DFT results

[the study of a defect (r2SCAN, against HSE06's band edges)] Ba5Sc6O14 (space group Cmc2_1), substitutional sodium impurity at the scandium site: ΔEf of the defect at midgap under optimal growth conditions for its formation = 0.95 eV
[r²SCAN] high-pressure clinoenstatite (MgSiO3) (space group C2/c, No. 15): bulk elastic modulus = 121 GPa [observed: bulk modulus = 104 GPa (clinoenstatite HP-C2/c, high-pressure phase)]
[r²SCAN] intermetallic ScAgIn(21-30) surface (space group P-62m, No. 189): specific surface energy = 1.18 J/m²
[r²SCAN] Ba8Sr7Bi8CdIn8O48(10-1) surface (space group P1, No. 1) (remark: may be polar): specific surface energy = 1.06 J/m²
[r2SCAN+rVV10, against HSE06's band edges] Si2Se (space group Cmcm, No. 63), H(i) defect: ionisation energy of the defect's deepest level with respect to the closer band edge = 0.23 eV, EC − ED = 0.27 eV, EA − EV = 0.23 eV, ΔE_form(H_i, q = +1) at the VBM = 1.41 eV
[derived from HSE06, and from the study of doping limits (r2SCAN+rVV10, against HSE06's band edges)] Sb2Se2S (space group Pnma): energy span from the hole-doping limit to the electron-doping limit = 1.04 eV
[r²SCAN] Mg2Rh3Sn (space group Cmmm): bulk elastic modulus = 148 GPa
[HSE06] ordered Ge0.5Si0.5O2 (space group P3_121, No. 152): calculated minimum direct band gap = 6.59 eV, calculated band gap in the presence of spin-orbit coupling = 6.49 eV, density = 3.39 g/cm^3, energy relative to the most stable decomposition products = 21 meV atom⁻¹
[HSE06] scheelite CaCrO4: calculated VBM–CBM gap = 3.58 eV
[r²SCAN] Sc4Se3S2(001) surface (space group C2/m, No. 12): specific surface energy = 0.58 J/m²
[PBEsol] Ba7ZrTa16O48 (barium zirconium tantalum oxide) (space group P1, No. 1): net spin moment = 0.00 μ_B/atom
[r2SCAN+U] Ca4MnO5 (calcium manganese oxide) (space group I4/m, No. 87): maximum local magnetic moment = 4.33 Bohr magnetons, μ0M = 0.00 T, magnetic energy difference ΔE = E_other − EFM (lowest-energy other order) = -10 meV per magnetic atom
[r2SCAN+rVV10] InGa2As3 (indium gallium arsenide) (space group Cc, No. 9): density = 5.46 g/cm^3, energy relative to the most stable decomposition products = 11 meV atom⁻¹, atomization energy per atom = 3.38 eV atom⁻¹
[r²SCAN] InIr2O6 (indium iridium oxide) (space group P2_1/m, No. 11), (100) surface plane (remark: with the H2O split): H2O adsorption energy (ΔE_ads) at a cationic metal or metalloid center = -1.37 eV, cation-site adsorption energy of H2O relative to that of NH3 = -0.08 eV
[r2SCAN+rVV10] ThGeS (space group I4/mmm, No. 139): formation enthalpy = -1.61 eV atom⁻¹
[rev-vdW-DF2] Pt11SeS24 (space group R-3), no spin: density = 7.47 g/cm^3